Computed values

Task: estimate the LAK on r2SCAN geometries result for Si3Ge:N (P-4m2, [N] = 1.9×10²⁰ cm⁻³, 0.521% of Si sites) (ordered alloy, periodic array of neutral dopants, site beside 4 Si, at the undoped r2SCAN lattice, site symmetry m, no spin-orbit coupling) (remark: not checked against measurements).
Answer: N character at the bottom of the conduction band 0.0 % and exchange splitting of the conduction band minimum (minority minus majority spin) 0.003 eV